r2SCAN ΔSCF on r2SCAN+rVV10 geometries predicts that a C atom (in C6H14N; bonded to H, N and 2 C; one of 2 alike) of the adsorbed product of the step SiH3(NiPr2) → SiH3* + NiPr2* on clean Ru(0001) surface (adsorption density 0.99 nm⁻²) (remark: not checked against measurements; the product may have lower forms) has a core-level C 1s binding-energy shift (relative to C bonded to H, N and 2 C in gaseous SiH3(NiPr2), after adding the adsorbate-free surface's work function) of -1.11 eV, an initial-state part of the C 1s shift (relative to C bonded to H, N and 2 C in gaseous SiH3(NiPr2), after adding the adsorbate-free surface's work function) of 1.47 eV and a final-state (screening) part of the C 1s shift (relative to C bonded to H, N and 2 C in gaseous SiH3(NiPr2), after adding the adsorbate-free surface's work function) of -2.58 eV. HSE06 ΔSCF on r2SCAN geometries predicts that the (V_Zr–F_O) defect complex in ordered Hf₀.₅Zr₀.₅O₂ (Pc, monoclinic) (polar orthorhombic phase, Hf and Zr in alternate (001) planes, charge -3, on the O site with 2 Zr at 2.04 to 2.16 Å and 1 Hf at 2.13 Å, atom: F with 1 Hf at 2.11 Å, 1 Zr at 2.19 Å and 2 O at 2.46 to 2.71 Å, part of the defect) (remark: such values missed their lab check, which had only other elements) has a core-level F 1s binding-energy shift (relative to F on O's site at charge +1) of -1.85 eV. HSE06 on r2SCAN geometries gives an O atom (bonded to 1 In, 1 Ga and 1 Zn; 3.77 Å from the defect) at an O vacancy (charge 0; the missing O was bonded to 1 In, 2 Ga and 1 Zn; nearest metals In at 1.6 Å, Zn at 2.0 Å, Ga at 2.3 Å, Ga at 2.5 Å and Ga at 2.8 Å) in a-InGaZnO₄ (remark: such values missed their lab check; a learned potential made the glass; the sign means little, as η is near 1) a quadrupole coupling C_Q of ¹⁷O of -4.55 MHz. rev-vdW-DF2 gives the reaction CH3CC(O)CCHCHC* + O* → CH2CC(O)CCHCHC* + OH* on Ir(111) (remark: this method missed its lab check) an activation barrier from the separately adsorbed reactants of 1.22 eV. PBEsol on r2SCAN+rVV10 geometries gives perovskite SrTiO₃ with 1 Sc and 1 Nb both substituting for Ti per 8 formula units (minimum-energy configuration among those sampled, fully optimized, P1 symmetry, a ≤ b ≤ c in pseudocubic notation) (remark: not checked against measurements; functionals give different space groups) a mean Born effective charge of Sr along a of 2.53 e, a mean Born effective charge of Sr along b of 2.55 e, a mean Born effective charge of Sr along c of 2.55 e, a mean Born effective charge of Ti along a of 6.56 e, a mean Born effective charge of Ti along b of 6.81 e and a mean Born effective charge of Ti along c of 6.79 e. HSE06+rVV10 on r2SCAN+rVV10 geometries gives Ca (single atom) / free-standing 1L h-BN with divacancy (remark: the same calculation in r2SCAN+rVV10 missed its lab check) a binding energy (at its deepest site, against the free atom, positive if bound) of 6.69 eV, an energy relative to the free atom (at the transition state for passing through) of -4.45 eV, an energy relative to an adatom on the pristine sheet (at its deepest site) of -6.47 eV and an energy relative to an adatom on the pristine sheet (at the transition state for passing through) of -4.23 eV. RPBE//rev-vdW-DF2 gives the surface reaction Al(CH₃)₃Cl(ads) + NiCl(ads) → Al(CH₃)₂Cl(ads) + Ni(CH₃)Cl(ads) on Al/Ni-terminated NiAl(110) (remark: the path may rise further; only an estimate, as no saddle converged) an activation barrier from the separately adsorbed reactants of 0.52 eV. ωB97M-V//ωB97X-D3(BJ) gives the reaction RuH₂(PF₃)₂(g) → RuH₂(PF₃)(g) + PF₃(g) (remark: not checked against measurements) a bond dissociation energy at 0 K of 1.62 eV. RPBE on r2SCAN+rVV10 geometries gives Ni single atom on suspended monolayer h-BN with a single V_N defect (remark: not checked against measurements; leaving the opening costs more) a barrier to pass through the sheet from where it lands (from above) of 2.79 eV and a barrier to pass through the sheet from where it lands (from below) of 2.79 eV. r2SCAN gives Cl substituting for W at the coincidence interface of tetragonal WSi2(110) with Si-terminated 3C-SiC(111) (Γ = 1/0.71 atoms/nm², 4:9 interface supercell, twisted by 0.2°, SiC lattice strained -1.7% and -2.5%) (remark: not checked against measurements; an idealized interface, with no sites tried inside the SiC; the solute relaxes over 1 Å off that site) a segregation energy from a substitutional site in bulk WSi2 (negative if bound) (most stable site) of -4.03 eV. scalar-relativistic CCSD(T) predicts that the H–Li pair (neutral atoms, isolated) (lowest electronic state found, head-on collision, vs. center-of-mass energy) (remark: not checked against measurements; less sure, as one determinant describes the pair poorly) has a distance of closest approach (at 30 eV) of 0.3917 Å. HSE06-D3(BJ)//r2SCAN+rVV10 with a CCSD(T) cluster correction predicts that the etch step (*Si)2SiCl2 + H2O(g) → (*Si)SiCl2(OH) + *SiH (H2O breaking the Si-Si back bond; once the site has reacted with 1 Cl2) on Si(100)-(2×1), with one Cl on each dimer atom (1.18 nm² cell) (remark: r2SCAN+rVV10 missed its lab check on barriers; includes the strain of a crowded layer) has an activation barrier (from the adsorbed state) of 0.44 eV, a transition-state energy (relative to the separated reactants) of 0.31 eV, a reverse barrier of 1.89 eV and an overall barrier (largest rise from any state to a later one) of 0.44 eV. r2SCAN with semicore states predicts that an In atom (bonded to 4 O at 2.03 to 2.13 Å) in In-Ga-O in the amorphous phase (In:Ga at. ratio 2:1) (non-defective cell, melt-quench realization 2) (remark: such values missed their lab check, which had only other elements; a learned potential made the glass) has a quadrupole coupling C_Q of ¹¹⁵In of -211 MHz. transition-state theory on optB88-vdW//r2SCAN+rVV10 gives the reaction OctPO3H2 → C8H18O3P* + H* (by C-H scission; OctPO3H2 = octylphosphonic acid) on clean Mo(110) surface (A = 1.54 nm², P = 10 Pa) (remark: r2SCAN+rVV10 missed its lab check on sticking probabilities; crowded by its periodic images; with estimated vibrations) a log10 of the net rate per site in s⁻¹, ignoring competing reactions (150 °C) of 4.1, a log10 of the net rate per site in s⁻¹, ignoring competing reactions (250 °C) of 4.2, a log10 of the net rate per site in s⁻¹, ignoring competing reactions (350 °C) of 4.2 and a log10 of the net rate per site in s⁻¹, ignoring competing reactions (450 °C) of 4.1. r2SCAN gives an O vacancy (charge +1; the missing O was bonded to 4 In; nearest metals In at 1.9 Å, In at 2.0 Å, In at 2.5 Å, Zn at 2.9 Å and In at 3.0 Å) in In-Zn-O in the amorphous phase (In:Zn at. ratio 1:2) (remark: not checked against measurements; a learned potential made the glass; it may ionize in a larger cell; this form is never the stable one in HSE06) a standard deviation of the whole ESR pattern from In, Ga and H hyperfine splittings of 275.3 mT, a standard deviation of the whole ESR pattern from In, Ga and H hyperfine splittings (without the nucleus that adds most) of 72.7 mT and a participation ratio of the spin (as a share of a cell of about 160 atoms) of 0.067. HSE06 on r2SCAN geometries predicts that a Zn atom (bonded to 4 O; 3.99 Å from the defect) at an O vacancy holding one H (charge -1; as H on metal; the missing O was bonded to 3 Ga and 1 Zn; nearest metals Ga at 2.0 Å, Ga at 2.2 Å, Ga at 2.4 Å, Zn at 2.4 Å and Ga at 3.0 Å) in amorphous oxide with a metal composition of In:Ga:Zn = 1:3:2 (remark: such values missed their lab check; a learned potential made the glass; it may ionize in a larger cell; metals trap two of the electrons, and in HSE06 such forms are almost never as stable as charge +1; includes a lasting rearrangement of the glass) has a quadrupole coupling C_Q of ⁶⁷Zn of 24.1 MHz.